Computed values

## GaP (gallium(III) phosphide), $\mathrm{Ca_{i}}$ migration, zinc-blende, q = +2
DFT-r2SCAN results
migration energy E$_{m}$ for 3D transport: 1.56 eV

## SiC (silicon carbide) (space group #216), $\mathrm{Ru_{i}}$ migration, 3C, q = +2
DFT-HSE06 results
migration barrier for 3D percolation: 3.53 eV

## ZnS, Cl migration by the interstitial mechanism, zinc-blende, charge +1
RPA+ on HSE06's orbitals results
remark: In earlier runs, with structures that HSE06 relaxed itself, its barrier was 0.89 eV, so r2SCAN's may not suit this or the later methods; this method missed its lab check
migration energy E$_{m}$ for 3D transport: 0.76 eV

## GaN (gallium(III) nitride) (space group #186), $\mathrm{V_{Ga}}$-mediated $\mathrm{Ge_{Ga}}$ diffusion, wurtzite, q = -2
DFT-r2SCAN results
migration energy for two-dimensional diffusion in the (0 0 1) plane: 2.58 eV
peak energy of the highest guest-atom jump: 2.58 eV
upper bound on the 3D migration barrier: 3.20 eV

## Si, Ge migration by the interstitial mechanism, diamond-cubic, charge +2
DFT-r2SCAN results
remark: In r2SCAN, at the highest saddle, a mostly empty level lies below the host's valence edge, so the defect may not quite hold this charge there
migration energy E$_{m}$ for 3D transport: 1.44 eV

## LiTaO$_{3}$ (lithium tantalate) (space group #161), $\mathrm{Fe_{i}}$ migration, rhombohedral, q = +3, unpaired electrons: 5
DFT-r2SCAN results
remark: If the spin changes on the way, to 3 unpaired electrons, the barrier in r2SCAN could be as low as 2.51 eV
migration barrier for 3D percolation: 2.63 eV

## HfO$_{2}$ (hafnia) (space group #14), $\mathrm{V_{Hf}}$-mediated $\mathrm{W_{Hf}}$ diffusion, monoclinic, q = -2
DFT-HSE06 results
remark: The r2SCAN search in the smaller supercell gave a path whose top lies 0.2 eV above this path's highest saddle in that same cell
energy barrier for migration along [0 0 1]: 3.37 eV
peak energy of the highest guest-atom jump: 3.37 eV

## CdTe (cadmium telluride) (space group #216), $\mathrm{S_{i}}$ migration, zinc-blende, q = 0
DFT-r2SCAN results
remark: The final single points moved r2SCAN's barrier by +0.14 eV, so it depends on the k-points, or on which electronic state a run finds
migration barrier for 3D percolation: 0.37 eV